| formula | system | theory | remark | result |
|---|---|---|---|---|
| the reaction N2O* → NO* + N* on Ru(0001) precovered with 9.8 CO per nm² | 1.02 nm² cell | optB88-vdW//rev-vdW-DF2 | not checked against measurements | reaction energy (each species adsorbed separately) -1.68 eV |
| CHNH* → HCN* + H* on Al/Cu-terminated η2-CuAl(001) (axes b < c < a) | - | rev-vdW-DF2 | not checked against measurements | reaction energy (each species adsorbed separately) 0.70 eV |
| otherwise H-covered 2×1 surface of 3C-SiC(001) | reaction BH2* → BH* + H* (decomposition of an adsorbed fragment; the group's H moves to a surface Si atom that is bonded to its site) at the two atoms of one dimer (Si-BH2 and bare Si), surface cell area 1.52 nm² | r²SCAN+rVV10 | not checked against measurements; other bonds change too; the surface rearranged as it relaxed | reaction energy -0.15 eV |
| the reaction Ni(iPr-dad)2* → Ni(iPr-dad)* + iPr-dad* on Al-terminated NiAl(100) | iPr-dad: 1,4-diisopropyl-1,4-diazabutadiene | optB88-vdW//rev-vdW-DF2 | this method puts whole depositions too far uphill | reaction energy (each species adsorbed separately) -4.62 eV |
| N(CH₃)₂ ligand loss, Al(N(CH₃)₂)2(C5H5)(ads) → Al(N(CH₃)₂)(C5H5)(ads) + N(CH₃)₂(ads), on the Al-terminated Ni₂Al₃(101̄1) surface | - | optB88-vdW//rev-vdW-DF2 | this method puts whole depositions too far uphill; an adsorbate's ring lies on the surface, and has nearly left its metal | reaction energy (each species adsorbed separately) -0.18 eV |
| N₂H₄* + F* → NH₂NH* + HF* on Rh(111) predosed to 9.9 F per nm² | 1.01 nm² surface supercell | r²SCAN+rVV10//rev-vdW-DF2 | not checked against measurements; an adsorbed state may be short-lived; the slab's lower magnetic state isn't used | reaction energy (each species adsorbed separately) -0.14 eV |
| Ge(111) with a monolayer of H (one on each outermost Ge atom) | etch step (*Ge)SiBr3 → *GeBr + SiBr2(g) (SiBr2 leaving), 1.25 nm² supercell | RPBE//r²SCAN+rVV10 | r2SCAN+rVV10 missed its lab check on desorption | reaction energy (to the separated products) 1.00 eV; desorption energy of the gaseous product -0.08 eV |
| Ru(CO)₂* dissociation into Ru(CO)* and CO* on the Al/Ru-terminated RuAl(110) surface | - | RPBE//rev-vdW-DF2 | this method puts whole depositions too far uphill | reaction energy (each species adsorbed separately) 0.12 eV |
| reaction Zr(CH3O)(MeCp)2* → Zr(CH3O)(MeCp)* + (MeCp)* on Si-terminated ZrSi2(021) (axes c < a < b) | - | optB88-vdW//rev-vdW-DF2 | this method puts whole depositions too far uphill | reaction energy (each species adsorbed separately) -0.52 eV |
| amorphous-phase Si₄O₅N₂ | reaction Si-O + H2 → Si-H + H-O of one molecule with one Si-O bond, lowest value found among bonds of this type | rev-vdW-DF2 on r²SCAN+rVV10 geometries | the same calculation in r2SCAN+rVV10 missed its lab check on reaction energies; a learned potential made the glass | reaction energy (from the free gas and the empty glass, negative if favourable) -0.06 eV |
| amorphous-phase HfSiO₄ | reaction Si-O + HCl → Si-Cl + H-O of one molecule with one Si-O bond, single typical site, bond length 1.65 Å, target Si coordination: 4 O, leaving O coordination: 1 Si and 2 Hf, angles to the bond at O: 95°, 127° | r²SCAN+rVV10 | this method missed its lab check on reaction energies; a learned potential made the glass; other bonds change too; the search is unsure in glasses with a metal; the molecule splits at another bond first | reaction energy (from the free gas and the empty glass, negative if favourable) 1.06 eV |
| CH₃CC(ads) → CH₂CC(ads) + H(ads) on HfN(100) with mixed Hf/N termination | - | rev-vdW-DF2 | not checked against measurements | reaction energy (each species adsorbed separately) -0.08 eV |
| breakdown of CH₂NN already adsorbed on platinum (111) into CH₂* and N₂* | - | optB88-vdW//rev-vdW-DF2 | not checked against measurements | reaction energy (each species adsorbed separately) -0.85 eV |
| the reaction CHC* → C2* + H* on Al-terminated D023-ZrAl3(110) | - | RPBE//rev-vdW-DF2 | not checked against measurements | reaction energy (each species adsorbed separately) 0.36 eV |
| CH₃NC(CH₃)NCH₂* dissociation to CH₃NC(CH₃)N* and CH₂* on the mixed Ni/Si termination of NiSi(010) (b < a < c setting) | - | optB88-vdW//rev-vdW-DF2 | not checked against measurements | reaction energy (each species adsorbed separately) -0.20 eV |
| (101̄0) surface of GaN with one NH₂ bonded to each outermost gallium atom and one H to each outermost nitrogen atom | etch step *NH + HI(g) → I (held as an anion, near the surface but with no covalent bond to it) + *NH-H (HI splitting its H-I bond), 0.99 nm² supercell | rev-vdW-DF2//r²SCAN+rVV10 | not checked against measurements; other bonds change too | reaction energy (from the separated reactants to the product) -1.69 eV |
| F/Si₀.₅Ge₀.₅(100)-(2×1) at a coverage of one F on each dimer atom | etch step (*GeF)(*Si)2SiF + H(g) → (*Si)2SiHF + *GeF• (H• breaking the Si-Ge dimer bond, from the Si side), at a site with one Si that starts bonded to F at 1.60, Si at 2.35, Si at 2.36 and Ge at 2.47 Å, whose 2.47 Å bond breaks, 1.22 nm² cell | HSE06-D3(BJ)//r²SCAN+rVV10 with a ωB97M-V cluster correction | not checked against measurements; one random arrangement of the alloy | reaction energy (from the separated reactants to the product) -1.92 eV |
| amorphous SiO₂ surface with 4.1 OH groups per square nanometer | reaction O-H* + O-PO(OMe)2* → (O)2PO(OMe)* + MeOH (later ligand exchange; following O-H* + PO(OMe)3 → O-PO(OMe)2* + MeOH; the grafted P is bonded to one O of the surface), 1.45 nm² surface cell | HSE06-D3(BJ)//r²SCAN+rVV10 | not checked against measurements; one patch of a glass that a learned potential made | reaction energy (to the separated products) 0.83 eV; reaction energy (to the separated products, at the best site found) 0.70 eV; reaction energy (to the adsorbed products, before desorption) 0.50 eV; desorption energy of the gaseous product 0.34 eV |
| porous organosilicate glass (SiCOH) with two methyl groups to three Si (modelled as Si27C18O45H54) | reaction Si-CH3 + HBr → Si-Br + CH4 of one molecule with one Si-CH3 bond, at one 1.84 Å bond picked as typical, with the attacked Si bonded to 3 O and 1 C, and the leaving C to 3 H and 1 Si at angles of 110°, 110° and 112° to the bond | rev-vdW-DF2 on r²SCAN+rVV10 geometries | the same calculation in r2SCAN+rVV10 missed its lab check on reaction energies; the glass is a bond-switching model | reaction energy (from the free gas and the empty glass, with the by-product removed to the gas, negative if favourable) -0.92 eV |
| reaction Co(CH3CH(CH2)CH3)(tmeda)Cl* → Co(CH3C(CH2)CH3)(tmeda)Cl* + H* on Al/Co-terminated CoAl(110) | tmeda: tetramethylethylenediamine | r²SCAN+rVV10//rev-vdW-DF2 | this method puts whole depositions too far uphill; a bond is so stretched that an adsorbate may be little more than its pieces; the energy of spin polarization is rev-vdW-DF2's; the slab's lower magnetic state isn't used | reaction energy (each species adsorbed separately) -0.35 eV |
| amorphous-phase Hf₂Si₂O₅N₂ | reaction Si-N + H2 → Si-H + H-N of one molecule with one Si-N bond, for a single 1.71 Å bond selected for its low transition-state energy, attacked Si coordinated by 2 O and 2 N, leaving N by 1 Si and 3 Hf at 84°, 123° and 134° to that bond | r²SCAN+rVV10 | this method missed its lab check on reaction energies; a learned potential made the glass; other bonds change too; the search is unsure in glasses with a metal; the attacked bond doesn't fully break | reaction energy (from the free gas and the empty glass, negative if favourable) 1.08 eV |
| Ta(110) with 0.8 Cl per nm² on its terrace | etch step *TaCl2 + *Cl → TaCl3(g) (the Ta is an adatom, and takes Cl from the terrace), 1.23 nm² cell | rev-vdW-DF2//r²SCAN+rVV10 | not checked against measurements; a structure isn't fully relaxed; its electronic state is in doubt | reaction energy (to the adsorbed products, before desorption) 0.57 eV; desorption energy of the gaseous product 4.75 eV |
| reaction HCOOH* → HCO* + OH* on Mo(110) precovered with 2.3 (EtCp) per nm² | 1.75 nm² surface supercell | RPBE//rev-vdW-DF2 | not checked against measurements | reaction energy (each species adsorbed separately) -0.77 eV |
| reaction Cu(hfac)(cod)* + H* → Cu(cod)* + Hhfac* on Al/Cu-terminated θ-CuAl2(101) | Hhfac: hexafluoroacetylacetone (enol), cod: 1,5-cyclooctadiene, hfac: hexafluoroacetylacetonate | r²SCAN+rVV10//rev-vdW-DF2 | this method puts whole depositions too far uphill | reaction energy (each species adsorbed separately) 0.15 eV |